Calculated properties

1. proton-ordered ice Ic (dihydrogen monoxide): DFT (r2SCAN) net spin moment 0.00 Bohr magnetons per atom
2. Lu4Nb3VO16 in C2, #5: r2SCAN+rVV10 net spin moment 0.00 Bohr magnetons per atom
3. Ti2CO in R-3m, #166: DFT (r2SCAN) net spin moment 0.00 Bohr magnetons per atom
4. LiSr4N2F3 in C2/m, #12: DFT (r2SCAN) net spin moment 0.00 Bohr magnetons per atom
5. SrBi2Ta2O9 in I4/mmm: DFT (r2SCAN) net spin moment 0.00 Bohr magnetons per atom
6. KNa2Nb2O4 in R-3m: DFT (PBEsol) net spin moment 0.00 Bohr magnetons per atom
7. tetradymite-type Sb2Te2S in R-3m: DFT (r2SCAN) net spin moment 0.00 Bohr magnetons per atom
8. SbAsO4 in P21/m, #11: HSE06+D3 net spin moment 0.00 Bohr magnetons per atom
9. disodium tellurate in C2/m, #12: DFT (r2SCAN) net spin moment 0.00 Bohr magnetons per atom
10. CsTaMoO6 in Cc: DFT (r2SCAN) net spin moment 0.00 Bohr magnetons per atom
11. NaCu2P2 in I4/mmm, #139: DFT (r2SCAN) net spin moment 0.00 Bohr magnetons per atom
12. NaAgWSe4 in I222, #23: rev-vdW-DF2 net spin moment 0.00 Bohr magnetons per atom